First-principles data

hexagonal mercuric sulfide (space group P63mc, No. 186) by HSE06 => calculated smallest direct gap 0.450 eV [observed: HgS (P3121): band gap = 2.1 eV (red form)]
Cd2SSe (space group R3m) by r2SCAN => calculated smallest direct gap 1.176 eV
alpha-cesium tin triiodide (space group Pm-3m, No. 221) by PBE => calculated smallest direct gap 0.508 eV
monoclinic Ge7Si (space group Cm, No. 8) by HSEsol (remark: doubtful: the step to a band edge, which was taken from another method's bands, may not hold here) => calculated smallest direct gap 0.841 eV
cotunnite-type strontium hydride, biaxially strained by -3.6% in the (001) plane by HSE06@PBE => calculated smallest direct gap 4.912 eV
orthorhombic Ti2LaKO6 (space group Amm2, No. 38), +3% [100] uniaxial strain by PBE => calculated smallest direct gap 2.095 eV
H (space group Cmmm) by HSE06@PBE => calculated smallest direct gap 10.34 eV [observed: H2 (solid, P63/mmc): optical gap = 10.9 eV (electronic excitation threshold at zero pressure)]
orthorhombic TiSnO3 (space group Amm2, No. 38) by PBE0 => calculated smallest direct gap 3.568 eV
trigonal cadmium(II) bromide (space group P-3m1, No. 164) by HSE06@PBE => calculated smallest direct gap 3.890 eV [observed: CdBr2 (R-3m): band gap = 4.47 eV]
rutile germanium oxide (space group P42/mnm, No. 136) by HSE06+D3(BJ) => calculated smallest direct gap 3.535 eV [observed: optical gap = 5.35 eV (rutile, direct-allowed transition)]
orthorhombic ZrGeSi2O8 (space group Cmm2, No. 35) by HSE06 => calculated smallest direct gap 4.338 eV
cubic In4ZnMgO8 (space group F-43m, No. 216) by PBE0@PBE => calculated smallest direct gap 3.878 eV